First-principles data

W vacancy near the interface of amorphous HfO$_2$ on monolayer WSe$_2$, depth 3.2 Å in the WSe$_2$ monolayer from interface 2, 6 Se neighbours | HISS (remark: one site in one model; the carrier is trapped on other atoms nearby; the same calculation in HSE06 missed its lab check) | effective electron correlation energy, U_eff, of the defect in charge state 0: 0.30 eV
an O vacancy near the interface of HfO2/SiO2 on Si(110), 0.8 Å into the amorphous SiO2 from interface 1, the upper (110) face of Si against SiO2, at a site bonded to 2 Si | HISS (remark: one site in one model; the same calculation in HSE06 missed its lab check) | effective electron correlation energy, U_eff, of the defect in charge state +1: 0.46 eV
interstitial O near the interface of amorphous Al2O3 on amorphous In3GaZn2O8, 5.0 Å into the amorphous Al2O3 from interface 2, bonded to 2 Al + 1 O at charge 0, bonded to 3 Al at charge -2 | DFT (r2SCAN) (remark: one site in one model; its depth differs with its charge; the same calculation in HSE06 missed its lab check) | effective electron correlation energy, U_eff, of the defect in charge state -1: -0.43 eV
H interstitial near the interface between HfO$_2$/SiO$_2$ and Si$_{0.75}$Ge$_{0.25}$(001) strained to Si, 0.1 Å into the Si0.75Ge0.25 from interface 1, the upper (001) face of Si0.75Ge0.25 against SiO2, bonded to 1 Ge + 1 Si at charge +1, bonded to 1 Si at charge -1 | DFT (r2SCAN) (remark: one site in one model; the same calculation in HSE06 missed its lab check) | effective electron correlation energy, U_eff, of the defect in charge state 0: 0.22 eV
an In vacancy near the interface of Al2O3 on As-terminated In0.5Ga0.5As(001), 5.4 Å into the In0.5Ga0.5As from interface 2, the lower As-terminated (001) face of In0.5Ga0.5As against Al2O3, at a site bonded to 4 As | TASK (remark: one site in one model; the same calculation in HSE06 missed its lab check) | effective electron correlation energy, U_eff, of the defect in charge state -1: 0.98 eV | effective electron correlation energy, U_eff, of the defect in charge state -2: -0.23 eV
extra O atom at an interstitial site near the amorphous HfO$_2$/amorphous Al$_2$O$_3$ interface, d = 5.1 Å from interface 2 into a-Al$_2$O$_3$, bonding: 2 O (q = +2), 3 Al (q = -2) | hybrid DFT (HSE06) (remark: one site in one model; the defect moves or rebonds away from this site; its depth differs with its charge; this method missed its lab check) | effective electron correlation energy, U_eff, of the defect in charge state +1: -0.48 eV | effective electron correlation energy, U_eff, of the defect in charge state 0: 1.53 eV
nitrogen vacancy near the a-Al$_2$O$_3$/a-Si$_3$N$_4$ interface, 3-coordinated site (all Si) in amorphous Si$_3$N$_4$, 1.2 Å away from interface 2 | TASK (remark: one site in one model; the defect moves or rebonds away from this site; the same calculation in HSE06 missed its lab check) | effective electron correlation energy, U_eff, of the defect in charge state 0: -0.33 eV
V_Si defect in the near-interface region of SiO$_2$-on-Si$_{0.75}$Ge$_{0.25}$(110) with Si$_{0.75}$Ge$_{0.25}$ pseudomorphically strained to Si, in Si$_{0.75}$Ge$_{0.25}$, 8.7 Å from interface 1, bonded to 4 Si atoms | TASK (remark: one site in one model; a nearby site is lower; a lower state of another sort isn't counted; the same calculation in HSE06 missed its lab check) | effective electron correlation energy, U_eff, of the defect in charge state -1: 0.04 eV
near-interface H interstitial in the nitrided SiO$_2$/4H-SiC(11-20) stack, d = 2.3 Å from interface 1 into a-SiO$_2$, bonding: 1 N (q = +1), 1 Si (q = -1) | DFT (r2SCAN) (remark: one site in one model; its depth differs with its charge; the same calculation in HSE06 missed its lab check) | effective electron correlation energy, U_eff, of the defect in charge state 0: -2.30 eV
oxygen vacancy near the a-La$_2$O$_3$/a-HfO$_2$ interface, 3-coordinated site (all Hf) in amorphous HfO$_2$, 3.2 Å away from interface 2 | DFT (r2SCAN) (remark: one site in one model; the same calculation in HSE06 missed its lab check) | effective electron correlation energy, U_eff, of the defect in charge state 0: 0.54 eV | effective electron correlation energy, U_eff, of the defect in charge state -1: 0.26 eV
extra O atom at an interstitial site near the amorphous Al$_2$O$_3$/amorphous InGa$_3$Zn$_2$O$_8$ interface, 0.2 Å into amorphous Al$_2$O$_3$ from interface 1, bonded to 1 Ga + 1 O at charge +1 and to 2 Ga + 1 Zn at charge -2 | hybrid DFT (HSE06) (remark: one site in one model; its depth differs with its charge; this method missed its lab check) | effective electron correlation energy, U_eff, of the defect in charge state 0: 0.84 eV | effective electron correlation energy, U_eff, of the defect in charge state -1: -0.73 eV
near-interface As vacancy at Al$_2$O$_3$ on As-terminated GaAs(001), 9.4 Å into the GaAs from interface 1, the upper As-terminated (001) face of GaAs against Al2O3, at a site bonded to 4 Ga | hybrid DFT (HSE06) (remark: one site in one model; the defect moves or rebonds away from this site; not converged with the cell's size; this method missed its lab check) | effective electron correlation energy, U_eff, of the defect in charge state -1: 0.57 eV | effective electron correlation energy, U_eff, of the defect in charge state -2: -0.53 eV
C dangling bond (backed by three C) near the SiO$_2$/diamond(111) interface, 0.9 Å into the diamond from interface 1 | DFT (r2SCAN) (remark: one site in one model; the same calculation in HSE06 failed its lab check on Si and SiC) | effective electron correlation energy, U_eff, of the defect in charge state 0: 3.06 eV
interstitial H near the interface of amorphous Al2O3 on monolayer MoS2, 0.4 Å into the monolayer MoS2 from interface 2, bonded to 1 S at charge +1, bonded to 1 S at charge -1 | TASK (remark: one site in one model; the same calculation in HSE06 missed its lab check) | effective electron correlation energy, U_eff, of the defect in charge state 0: 0.13 eV
interstitial-type H defect near the interface of an orthorhombic HfO$_2$(100) layer on non-crystalline SiO$_2$, interface 2, 4.0 Å deep in orthorhombic HfO$_2$, binds 1 O when in charge state +1 and 3 Hf when in charge state -2 | HISS (remark: one site in one model; the H stays a proton, with its electrons on the stack's own atoms; the same calculation in HSE06 missed its lab check) | effective electron correlation energy, U_eff, of the defect in charge state 0: -3.03 eV
oxygen interstitial defect in a-In-Zn-O, In/Zn = 5/1, where at net charge 0 the defect is a peroxide dumbbell, its two O ends bound to In at 2.19/2.20/2.64 Å and 2.13/2.29 Å respectively | HISS (remark: a learned potential made the glass; not checked against measurements, and a related check on crystals missed; a single hole may be bound too weakly; one site in one model; includes a lasting rearrangement of the glass; a lower form of another sort isn't counted) | U_eff: -1.06 eV
O vacancy close to the GaN(0001)/Al$_2$SiO$_5$ interface, depth 0.8 Å in the amorphous Al$_2$SiO$_5$ from interface 1 (Ga-polar (0001) GaN/a-Al$_2$SiO$_5$), site with 2 Al and 1 Ga neighbours | hybrid DFT (HSE06) (remark: one site in one model; a lower structure may be missing; this method missed its lab check) | effective electron correlation energy, U_eff, of the defect in charge state +1: 0.25 eV
extra C atom at an interstitial site near the amorphous Al$_2$O$_3$/amorphous InGaZn$_4$O$_7$ interface, 3.5 Å into the amorphous InGaZn4O7 from interface 2, bonded to 3 O at charge +4, bonded to 1 In + 2 O at charge +2 | HISS (remark: one site in one model; includes a wider rearrangement of the stack; not converged with the cell's size; the same calculation in HSE06 missed its lab check) | effective electron correlation energy, U_eff, of the defect in charge state +3: -2.63 eV
N vacancy in the near-interface region of Si$_3$N$_4$ on polar-face Al$_{0.25}$Ga$_{0.75}$N, 5.9 Å into Al$_{0.25}$Ga$_{0.75}$N from interface 2, N-face Al$_{0.25}$Ga$_{0.75}$N (000-1) / Si$_3$N$_4$, mixed 2 Al, 2 Ga coordination | hybrid DFT (HSE06) (remark: one site in one model; this method missed its lab check) | effective electron correlation energy, U_eff, of the defect in charge state 0: 0.20 eV
H_i near the interface between amorphous SiO$_2$ and β-Ga$_2$O$_3$(-201), 0.1 Å into the β-Ga2O3 from interface 2, bonded to 1 O at charge +1, bonded to 1 Ga at charge -1 | HISS (remark: one site in one model; the H stays a proton, with its electrons on the stack's own atoms; its depth differs with its charge; the same calculation in HSE06 missed its lab check) | effective electron correlation energy, U_eff, of the defect in charge state 0: -2.73 eV